Simulation summary

## (OH + H)/Si(100)-(2×1) (one pair per dimer, all OH on one side of the row), O atom (bonded to Mo; one of 2 alike) of intact adsorbed MoO2Cl2, surface coverage 0.85 nm⁻²
HSE06 ΔSCF on r²SCAN+rVV10 geometries results
remark: its lab check passed, but had no case like this; at best metastable, as a reacted form is lower; less sure, as electrons probably drifted into a level that the hole pulls down
O 1s XPS binding energy referred to the vacuum level of the surface before adsorption and calibrated to a single measured peak: 535.41 eV

## H_i defect in amorphous In-Ga-Zn oxide, cation ratio In:Ga:Zn = 1:2:1, realization no. 1 of the 171-atom cell
HSE06 results
remark: a learned potential made the glass; the activation energy is too high, to judge by measurements
percolation barrier for migration, referenced to the deepest site, charge +1: 1.36 eV

## amorphous SiO2 with 4.1 OH per nm², MoCl5 adsorbed on a full inhibitor layer of 1,3-dimethylimidazol-2-ylidene (bound by IMe + H* → C5H9N2*; 0.7 per nm²), 1.45 nm² cell, gas at 10 Pa
transition-state theory on r²SCAN+rVV10 results
remark: not checked against measurements; one patch of a glass that a learned potential made; the slab has a lower form; with estimated vibrations
log10 of the equilibrium fractional coverage by the intact molecule at 400 °C, ignoring reactions: 0.0

## formation of cyclo[C(O)CCHCHCHCHCHCH]* and H* from cyclo[C(O)CHCHCHCHCHCHCH]* on the Cu(111) facet
rev-vdW-DF2 results
remark: not checked against measurements
ΔE_r (each adsorbed species calculated separately): 0.81 eV

## In-Ga-O in the amorphous phase (In:Ga at. ratio 1:2), O vacancy (charge +1; the missing O was bonded to 3 Ga; nearest metals Ga at 1.6 Å, Ga at 1.9 Å, Ga at 2.2 Å, In at 3.2 Å and Ga at 3.7 Å)
r²SCAN results
remark: not checked against measurements; a learned potential made the glass; this form is never the stable one in HSE06
In, Ga and H hyperfine-induced ESR width (SD of the full spectrum about its centre): 68.5 mT
residual In, Ga and H hyperfine-induced ESR width without the dominant nucleus (SD of the full spectrum about its centre): 34.5 mT
spin participation ratio (as a fraction of a cell of about 180 atoms): 0.042

## a-InGaZnO (In:Ga:Zn = 1:1:2), Ga atom (bonded to 4 O; 3.11 Å from the defect) at an O vacancy (charge +2; the missing O was bonded to 1 In, 1 Ga and 2 Zn; nearest metals Zn at 1.8 Å, In at 2.3 Å, Zn at 2.5 Å, Zn at 3.0 Å and Ga at 3.1 Å)
r²SCAN results
remark: such values missed their lab check; a learned potential made the glass; includes a lasting rearrangement of the glass; the sign means little, as η is near 1
NQCC C_Q for Ga-71: -19.9 MHz
quadrupolar asymmetry parameter η_Q: 0.97

## ruthenium aluminide (Pm-3m), substitutional vanadium impurity at the aluminum site
LAK + defect scattering theory results
remark: not checked against measurements
Δρ_0/c in the dilute limit: 3.85 μΩ cm per at.%

## gaseous WClBr3⁺, doublet, cation of: tribromochlorotungsten
ωB97X-D3(BJ) results
energy of zero-point vibrations: 0.116 eV
harmonic frequency of the softest vibrational mode: 62 cm-1
harmonic wavenumber of the highest-frequency mode: 477 cm-1

## Rh adatom on RhSi(011) (MnP-type, Si-terminated), bulk-terminated, minimum-surface-energy termination
r²SCAN + transition-state theory with r²SCAN vibrations results
remark: this method missed its lab check on pure metals' adatoms; may include the magnetism of the slab's underside; uses lower magnetic states in which it wasn't relaxed
log₁₀(D_∥ / cm² s⁻¹) of the defect at 300 °C, parallel to [100]: -14.8
decimal logarithm of the thickness-weighted surface mass diffusivity δD in cm³/s at 100 °C, [100] direction, in the stoichiometric crystal: -48.1
decimal logarithm of the thickness-weighted surface mass diffusivity δD in cm³/s at 300 °C, [100] direction, in the stoichiometric crystal: -34.5
decimal logarithm of the thickness-weighted surface mass diffusivity δD in cm³/s at 400 °C, [100] direction, in the stoichiometric crystal: -30.7

## amorphous InGaZnO4 (a-InGaZnO4), Zn atom (neighbours O at 1.99, 1.99 and 2.00 Å; H at 1.59 Å; nearest metal Zn at 2.69 Å; 1.59 Å from the defect) at an O vacancy holding two H (charge 0; as two H on metals; the missing O was bonded to 1 Ga and 3 Zn; nearest metals Zn at 1.7 Å, Zn at 1.9 Å, Zn at 2.5 Å, Ga at 3.1 Å and In at 3.4 Å)
r²SCAN results
remark: such values missed their lab check; a learned potential made the glass
C_Q (e²qQ/h) of ⁶⁷Zn: -19.5 MHz
quadrupolar asymmetry parameter η_Q: 0.29

## gas-phase dissociative electron attachment e⁻ + TeMe(SiH3) → TeMe⁻ + SiH3
r²SCAN-D4//ωB97X-D3(BJ) results
remark: not checked against measurements
thermochemical threshold at 0 K: 0.86 eV

## ceria (CeO2) (Fm-3m), interstitial carbon atom (C_{i})
DD-RSH-CAM results
remark: a lower state may be missing; this method missed its lab check on levels
emission linewidth at 300 K for hole capture by the +3 charge state: 0.75 eV

## a regular In-O bond near the interface of amorphous Al2O3 on bixbyite In2O3(001), 0.6 Å into the bixbyite In2O3 from interface 2, total charge 0, reaction: In-O + H2O → In-OH + H-O
HISS + transition-state theory with a kT/h prefactor results
remark: one path at one site in one model; not checked against measurements
log10 of the backward rate constant in s⁻¹, including ZPE correction, at 125 °C: 10.7
log10 of the backward rate constant in s⁻¹, including ZPE correction, at 400 °C: 11.8

## layered h-AlN (constrained flat) with 50% Sc on the cation sublattice and the dopants restricted to every other c-plane, σ = 0, Al24Sc24N48 supercell
HSE06 on r²SCAN+rVV10 geometries results
remark: this method missed its lab check
calculated bandgap energy (counting any defect levels): 2.97 eV

## rutile TiO2 with 2 Ga_Ti and 1 V_O per 12-f.u. cell, lowest arrangement found, stress-free, space group Pmm2, the ideal rutile cell's axes a ≤ b
LDA results
remark: not checked against measurements
lattice parameter a: 4.549 angstrom
length of lattice vector b: 4.549 angstrom
unit-cell edge length c: 2.928 angstrom
volume per formula unit: 30.29 Å^3
greatest deviation of any interaxial angle from 90°: 1.2 deg

## h-BN (monolayer, free-standing), defect: O2_N
rev-vdW-DF2 results
remark: not checked against measurements
formation energy when neutral (from O2 gas and N2 gas): -1.37 eV

## reaction Ta((CH3)3CNH)(NH)* → Ta((CH3)3CNH)N* + H* on N-terminated ε-TaN(10-11)
rev-vdW-DF2 results
remark: this method puts whole depositions too far uphill
ΔE_r (each adsorbed species calculated separately): -0.81 eV

## silver (Fm-3m), B step edge (close-packed, triangular microfacet) on the (111) face, obtained from the unreconstructed stepped (775) surface with single-layer steps and 15.7 Å terraces
r²SCAN+rVV10 on rescaled PBEsol geometries results
remark: this method missed its lab check
ledge formation energy per edge repeat unit: 256 meV
formation energy per unit length of step edge: 88.4 meV/Å

## layered hexagonal phase of GaN with an indium cation fraction of 16.7%, constrained to stay flat, zero external stress, random alloy modelled by one Ga40In8N48 SQS
HSE06 on r²SCAN+rVV10 geometries results
remark: this method missed its lab check
calculated bandgap energy (counting any defect levels): 2.29 eV

## clean AlN(10-10) surface, Si atom (bonded to 3 C and Cl) of intact adsorbed SiMe3Cl, surface coverage 1.08 nm⁻²
HSE06 ΔSCF on r²SCAN+rVV10 geometries results
remark: its lab check passed, but had no case like this; at best metastable, as a reacted form is lower
Si 2p3/2 XPS binding energy referred to the vacuum level of the surface before adsorption and calibrated to a single measured peak: 106.95 eV

## 4H-silicon carbide, defect pair of a silicon monovacancy and an interstitial oxygen atom (V_{Si}–O_{i}), 4H polytype, charge -1, spin 1/2, on the hexagonal site of Si, about Cs symmetry, nucleus: Si with 4 C at 1.82 to 1.89 Å, 1.82 Å from the atom with the most spin, mean of 2 alike
DD-PBE0 on HSE06 geometries results
remark: the isotropic part lacks core polarization
²⁹Si isotropic hyperfine coupling constant: 28.7 MHz
axial component b of the ²⁹Si hyperfine tensor (A∥ = a + 2b): 0.64 MHz

## zincblende zinc selenide, interstitial titanium atom (Ti_{i})
HSE06 results
remark: a lower state may be missing; a charge may not be stable; a further charge may be stable; this method missed its lab check
highest stable charge q: 3 e

## α-AlF3(11-20), reaction Al* + 3 F* + Al(CH3)3(g) → Al vacancy + AlF2(CH3)(g) + AlF(CH3)2(g) at a top Al atom (originally bonded to 5 F), 1.39 nm² cell
RPBE//r²SCAN+rVV10 results
remark: r2SCAN+rVV10 missed its lab check on which materials etch
overall ΔE per removed atom: 1.81 eV

## zincblende gallium arsenide (F-43m), substitutional germanium impurity at the gallium site (GeGa)
DD-RSH-CAM + a hydrogenic model with r²SCAN's band mass results
remark: spin-orbit coupling matters here, and is left out; this method missed its lab check
(+1/0) donor level above the valence band: 1.57 eV
(+1/0) donor level below the conduction band: 0.00 eV
measured: GaAs (F-43m): defect level below the conduction band = 0.006 eV (for Ge, simple donor); GaAs (zincblende, F-43m): defect level below the conduction band = 0.0061 eV (for Ge, donor, Ga site)